compound  symmetry  case  functional  remark  result
fluorite calcium fluoride  -  arsenic on the fluorine site, at the chemical-potential limit giving the lowest formation energy, Δμ(As) = -0.06 eV, Δμ(F) = -5.12 eV (elemental references)  r²SCAN with HSE06 band edges  a lower state may be missing; an unsure finite-size correction; not checked against measurements  energy of formation for net charge +6 with the electron chemical potential at the VBM -11.07 eV; energy of formation for net charge +5 with the electron chemical potential at the VBM -11.12 eV
zinc-blende indium phosphide  -  carbon interstitial, under the most favourable growth conditions for the dopant, Δμ_C = 0 eV relative to the elemental phase  r²SCAN+rVV10 with HSE06 band edges  a lower state may be missing; not checked against measurements  energy of formation for net charge +3 with the electron chemical potential at the VBM 3.89 eV; energy of formation for net charge +2 with the electron chemical potential at the VBM 3.58 eV; energy of formation for net charge 0 with the electron chemical potential at the VBM 4.63 eV; energy of formation for net charge -1 with the electron chemical potential at the VBM 6.08 eV; energy of formation for net charge -2 with the electron chemical potential at the VBM 7.67 eV
tungstenite (tungsten disulfide)  No. 194  erbium on the tungsten site, at the chemical-potential limit giving the lowest formation energy, Δμ(Er) = -5.88 eV, Δμ(W) = -2.68 eV (elemental references)  r²SCAN+rVV10 with HSE06 band edges  the guest's 4f shell is frozen; not checked against measurements  energy of formation for net charge 0 with the electron chemical potential at the VBM 3.71 eV; energy of formation for net charge -1 with the electron chemical potential at the VBM 3.84 eV; energy of formation for net charge -2 with the electron chemical potential at the VBM 4.82 eV; formation energy for EF in the middle of the band gap 3.05 eV
2H-molybdenum diselenide  No. 194  arsenic interstitial, under the most favourable growth conditions for the dopant, Δμ_As = 0 eV relative to the elemental phase  r²SCAN+rVV10 with HSE06 band edges  a lower state may be missing; not checked against measurements  energy of formation for net charge -3 with the electron chemical potential at the VBM 8.07 eV; formation energy for EF in the middle of the band gap 3.72 eV
B-Nb2O5  C2/c  Si on O's site, on the 8f site with 2 Nb neighbours at a mean 1.94 Å, in the growth that favours it most, with chemical potentials relative to the elements of -2.67 eV for Si and -3.19 eV for O  r²SCAN with HSE06 band edges  not checked against measurements  energy of formation for net charge +4 with the electron chemical potential at the VBM -9.62 eV
beta-Si3N4  P63/m  Mg on Si's site, with the pure elements as reservoirs  HSE  not converged with the cell's size; not checked against measurements  energy of formation for net charge 0 with the electron chemical potential at the VBM 5.59 eV
tausonite (strontium titanate)  -  chlorine on the oxygen site, at the chemical-potential limit giving the lowest formation energy, Δμ(Cl) = -3.13 eV, Δμ(O) = -4.68 eV (elemental references)  r²SCAN with HSE06 band edges + a hydrogenic model with r²SCAN's band mass  not converged with the cell's size; not checked against measurements  energy of formation for net charge 0 with the electron chemical potential at the VBM 2.34 eV
alpha-germanium telluride  -  nickel interstitial, under the most favourable growth conditions for the dopant, Δμ_Ni = -0.57 eV relative to the elemental phase  r²SCAN+rVV10 with HSE06 band edges  a lower state may be missing; not checked against measurements  energy of formation for net charge +2 with the electron chemical potential at the VBM 1.60 eV; energy of formation for net charge +1 with the electron chemical potential at the VBM 1.31 eV; energy of formation for net charge 0 with the electron chemical potential at the VBM 1.25 eV; formation energy for EF in the middle of the band gap 1.25 eV
alpha-arsenic triselenide  -  tin on the selenium site, 2-fold As-coordinated 4e site, d_avg = 2.41 Å, growth conditions minimizing the formation energy, μ_Sn = -0.87 eV and μ_Se = -0.23 eV with the elemental references set to zero  r²SCAN+rVV10 with HSE06 band edges  not checked against measurements  energy of formation for net charge +2 with the electron chemical potential at the VBM 0.37 eV; energy of formation for net charge +1 with the electron chemical potential at the VBM 1.10 eV; energy of formation for net charge 0 with the electron chemical potential at the VBM 1.85 eV; energy of formation for net charge -1 with the electron chemical potential at the VBM 3.42 eV; energy of formation for net charge -2 with the electron chemical potential at the VBM 5.16 eV; formation energy for EF in the middle of the band gap 1.85 eV
2H-tungsten diselenide  -  manganese on the tungsten site, at the chemical-potential limit giving the lowest formation energy, Δμ(Mn) = -1.79 eV, Δμ(W) = -1.45 eV (elemental references)  r²SCAN+rVV10 with HSE06 band edges  not checked against measurements  energy of formation for net charge 0 with the electron chemical potential at the VBM 1.72 eV; energy of formation for net charge -1 with the electron chemical potential at the VBM 2.63 eV; energy of formation for net charge -2 with the electron chemical potential at the VBM 4.06 eV; formation energy for EF in the middle of the band gap 1.72 eV
cuprite (cuprous oxide)  -  silicon on the oxygen site, at the chemical-potential limit giving the lowest formation energy, Δμ(Si) = -5.92 eV, Δμ(O) = -1.57 eV (elemental references)  r²SCAN with HSE06 band edges  not checked against measurements  energy of formation for net charge +2 with the electron chemical potential at the VBM 7.11 eV; energy of formation for net charge +1 with the electron chemical potential at the VBM 7.33 eV; energy of formation for net charge 0 with the electron chemical potential at the VBM 7.96 eV; energy of formation for net charge -1 with the electron chemical potential at the VBM 9.51 eV; energy of formation for net charge -2 with the electron chemical potential at the VBM 11.30 eV; formation energy for EF in the middle of the band gap 7.96 eV
HfZrO4  P-1  interstitial Ta, an ordered alloy, in the growth that favours it most, with chemical potentials relative to the elements of 0 eV for Ta  r²SCAN with HSE06 band edges  a lower state may be missing; not checked against measurements  energy of formation for net charge +3 with the electron chemical potential at the VBM -5.90 eV; energy of formation for net charge +2 with the electron chemical potential at the VBM -2.70 eV; energy of formation for net charge +1 with the electron chemical potential at the VBM 1.22 eV
anatase titanium dioxide  No. 141  rhodium on the titanium site, at the chemical-potential limit giving the lowest formation energy, Δμ(Rh) = -0.32 eV, Δμ(Ti) = -7.44 eV (elemental references)  r²SCAN with HSE06 band edges  not checked against measurements  energy of formation for net charge +3 with the electron chemical potential at the VBM -1.82 eV; energy of formation for net charge +2 with the electron chemical potential at the VBM -1.34 eV; energy of formation for net charge +1 with the electron chemical potential at the VBM -0.16 eV; energy of formation for net charge 0 with the electron chemical potential at the VBM 1.41 eV; energy of formation for net charge -1 with the electron chemical potential at the VBM 3.50 eV; formation energy for EF in the middle of the band gap 1.41 eV
rhombohedral bismuth telluride  No. 166  arsenic on the tellurium site, Wyckoff site 6c, coordinated by 3 Bi and 2 Te at an average distance of 3.36 Å, under the growth conditions most favorable for the defect, Δμ_As = 0 eV and Δμ_Te = -0.39 eV relative to the elements  r²SCAN+rVV10 with HSE06 band edges + a hydrogenic model with r²SCAN's band mass  not checked against measurements  energy of formation for net charge 0 with the electron chemical potential at the VBM 0.81 eV
3C-silicon carbide  -  lead on the carbon site, at the chemical-potential limit giving the lowest formation energy, Δμ(Pb) = 0 eV, Δμ(C) = -0.59 eV (elemental references)  r²SCAN with HSE06 band edges  not converged with the cell's size; the defect may not keep this charge in a larger cell; an unsure finite-size correction; not checked against measurements  energy of formation for net charge +5 with the electron chemical potential at the VBM 7.33 eV; energy of formation for net charge +4 with the electron chemical potential at the VBM 6.74 eV
ferroelectric orthorhombic zirconia  -  chlorine interstitial, under the most favourable growth conditions for the dopant, Δμ_Cl = -1.2 eV relative to the elemental phase  r²SCAN with HSE06 band edges  a lower state may be missing; the guest may have taken a host atom's site; not checked against measurements  energy of formation for net charge +1 with the electron chemical potential at the VBM 3.39 eV; energy of formation for net charge -1 with the electron chemical potential at the VBM 7.51 eV; energy of formation for net charge -2 with the electron chemical potential at the VBM 12.37 eV; formation energy for EF in the middle of the band gap 4.76 eV